Calculated properties

According to G0W0@ωB97X-D3(BJ)//ωB97X-D3(BJ), gaseous Si(NEt2) (name: (diethylamido)silicon) (remark: not checked against measurements) has a binding energy of occupied level 19 (counted from the highest, with levels of like energy grouped) of 28.0 eV.

According to G0W0@ωB97X-D3(BJ)//ωB97X-D3(BJ), gaseous IrCp(CO)2 (name: dicarbonyl(cyclopentadienyl)iridium) (remark: not checked against measurements) has a binding energy of occupied level 19 (counted from the highest, with levels of like energy grouped) of 34.0 eV.

At the G0W0@ωB97X-D3(BJ)//ωB97X-D3(BJ) level, gaseous IrOBr2 (name: dibromooxoiridium) (remark: not checked against measurements) shows a binding energy of occupied level 19 (counted from the highest, with levels of like energy grouped) of 29.8 eV and a binding energy of occupied level 20 (counted from the highest, with levels of like energy grouped) of 30.7 eV.

At the G0W0@ωB97X-D3(BJ)//ωB97X-D3(BJ) level, gaseous SiCl2(OMe) (name: dichloro(methoxo)silicon) (remark: not checked against measurements) shows a binding energy of occupied level 19 (counted from the highest, with levels of like energy grouped) of 32.0 eV.

At the G0W0@ωB97X-D3(BJ)//ωB97X-D3(BJ) level, gaseous Cu(acac)(PMe3) (name: (acetylacetonato)(trimethylphosphine)copper) (remark: not checked against measurements) shows a binding energy of occupied level 19 (counted from the highest, with levels of like energy grouped) of 15.3 eV, a binding energy of occupied level 20 (counted from the highest, with levels of like energy grouped) of 15.3 eV, a binding energy of occupied level 21 (counted from the highest, with levels of like energy grouped) of 15.5 eV, a binding energy of occupied level 22 (counted from the highest, with levels of like energy grouped) of 15.8 eV, a binding energy of occupied level 23 (counted from the highest, with levels of like energy grouped) of 16.7 eV and a binding energy of occupied level 24 (counted from the highest, with levels of like energy grouped) of 18.3 eV.

According to G0W0@ωB97X-D3(BJ)//ωB97X-D3(BJ), gaseous ReI4 (name: rhenium tetraiodide) (remark: not checked against measurements) has a binding energy of occupied level 19 (counted from the highest, with levels of like energy grouped) of 13.0 eV, a binding energy of occupied level 20 (counted from the highest, with levels of like energy grouped) of 21.1 eV and a binding energy of occupied level 21 (counted from the highest, with levels of like energy grouped) of 21.6 eV.

At the G0W0@ωB97X-D3(BJ)//ωB97X-D3(BJ) level, gaseous Nb(NtBu)(NEt2) (name: (tert-butylimido)(diethylamido)niobium) (remark: not checked against measurements; a ground state's spin is unsure) shows a binding energy of occupied level 19 (counted from the highest, with levels of like energy grouped) of 17.1 eV, a binding energy of occupied level 20 (counted from the highest, with levels of like energy grouped) of 18.8 eV, a binding energy of occupied level 21 (counted from the highest, with levels of like energy grouped) of 20.5 eV, a binding energy of occupied level 22 (counted from the highest, with levels of like energy grouped) of 22.0 eV, a binding energy of occupied level 23 (counted from the highest, with levels of like energy grouped) of 22.0 eV and a binding energy of occupied level 24 (counted from the highest, with levels of like energy grouped) of 22.6 eV.

According to G0W0@ωB97X-D3(BJ)//ωB97X-D3(BJ), gaseous IrCp(C2H4)(CO) (name: carbonyl(cyclopentadienyl)(ethylene)iridium) (remark: not checked against measurements) has a binding energy of occupied level 19 (counted from the highest, with levels of like energy grouped) of 23.8 eV, a binding energy of occupied level 20 (counted from the highest, with levels of like energy grouped) of 27.3 eV and a binding energy of occupied level 21 (counted from the highest, with levels of like energy grouped) of 33.6 eV.

At the G0W0@ωB97X-D3(BJ)//ωB97X-D3(BJ) level, gaseous Ru(chd)(CO)2 (name: dicarbonyl(1,3-cyclohexadiene)ruthenium) (remark: not checked against measurements) shows a binding energy of occupied level 19 (counted from the highest, with levels of like energy grouped) of 24.0 eV, a binding energy of occupied level 20 (counted from the highest, with levels of like energy grouped) of 26.3 eV and a binding energy of occupied level 21 (counted from the highest, with levels of like energy grouped) of 34.0 eV.

At the G0W0@ωB97X-D3(BJ)//ωB97X-D3(BJ) level, gaseous SiF2(OEt) (name: ethoxodifluorosilicon) (remark: not checked against measurements) shows a binding energy of occupied level 19 (counted from the highest, with levels of like energy grouped) of 24.9 eV, a binding energy of occupied level 20 (counted from the highest, with levels of like energy grouped) of 31.9 eV, a binding energy of occupied level 21 (counted from the highest, with levels of like energy grouped) of 37.3 eV and a binding energy of occupied level 22 (counted from the highest, with levels of like energy grouped) of 37.8 eV.